1. Fe₂NiSn (P4/mmm), constrained to the Ir₂NiSn lattice: r2SCAN meta-GGA mean density of states in a window of roughly ±0.2 eV centred on E_F 0.586 states/eV per atom, average Fermi velocity 4.522 10⁵ m/s, spin polarization near the Fermi level -40.87 %, highest spin moment of any atom 3.018 μB
2. Cd₂GeSe₄ (Fmm2): PET-OMAD-S (machine-learned potential) energy relative to the ordered I4̄ structure 14.04 meV per atom
3. ordered AlP₀.₂₅As₀.₂₅Sb₀.₅ (Cm), +3% uniaxial deformation along [001]: r2SCAN meta-GGA electron band mass 0.33 m₀
4. cubic antiperovskite Sr₃SnO, ε_biax = -2% in the (001) plane: r2SCAN meta-GGA E(ε) − E(0) 7.929 meV per atom, ⟨σ_∥⟩ (tension positive) -2.368 GPa
5. B6As5Sb (Pm), -3% biaxial strain in the (100) plane, other dimensions held: r2SCAN meta-GGA hole effective mass m_h* harmonically averaged over directions 0.229 m₀, E(ε) − E(0) 31.33 meV per atom, ⟨σ_∥⟩ (tension positive) -12.30 GPa
6. Mn3AlTe6 (Pm), at 4.5 GPa: DFT-LDA mean density of states in a window of roughly ±0.2 eV centred on E_F 0.576 states/eV per atom, spin polarization near the Fermi level -24.45 %, highest spin moment of any atom 3.058 μB
7. CS₂ (Cmce): rev-vdW-DF2 optical absorption threshold at 10 per micron 2.987 eV, R at 589 nm 20.29 %, refractive index at 589 nm 2.639, imaginary part of the refractive index at 589 nm 0.000, refractive index at 193 nm 1.659, imaginary part of the refractive index at 193 nm 0.217
8. MoMn₃Te₄ (P4̄3m): rSCAN (remark: doubtful) magnetic moment per atom 1.38 Bohr magnetons per atom
9. TiPtO₄ (C2/m): r²SCAN+D3(BJ) theoretical energy gap 1.42 eV
10. La₄MnPdN₄ (Cmmm): SevenNet-0 (machine-learned potential) shear modulus (VRH average) 35.67 GPa, Young's modulus (Voigt–Reuss–Hill average) 95.83 GPa, Poisson's ratio (Hill) 0.343, polycrystalline longitudinal elastic wave velocity v_l 4.587 km/s, isotropic aggregate V_S 2.241 km/s, Debye temperature from elastic wave velocities 285.6 K
11. Au₂ZnSiS₄ (I4̄): WC cell volume per atom 20.1 A^3/atom
12. TiV₂S₆ (P3̄1m): r²SCAN+rVV10 cell volume per atom 18.1 A^3/atom
13. ordered In₀.₅Ga₂.₅PBi₂ (P3m1): MACE-MPA-0 (machine-learned potential) elastic modulus C44 12.15 GPa, Poisson's ratio (Hill) 0.367, polycrystalline longitudinal elastic wave velocity v_l 3.133 km/s, isotropic aggregate V_S 1.434 km/s, Debye temperature from elastic wave velocities 155.5 K
14. gamma-Ti₃O₅ (C2/c), sheared by +1.5% between the [010] and [100] axes: r2SCAN meta-GGA (remark: doubtful: the average over energy may be far from the value at the Fermi level itself, and can even change the other way) mean density of states in a window of roughly ±0.4 eV centred on E_F 0.680 states/eV per atom
15. Sc₂Rh₄ZnAl (P4/mmm): rev-vdW-DF2 E_f -0.96 eV/atom
16. Si₈Ge₃C₃Sn₂ (Pm), at 4.5 gigapascals: PET-MAD-S 1.6 (machine-learned potential) cell volume per atom 17.1 A^3/atom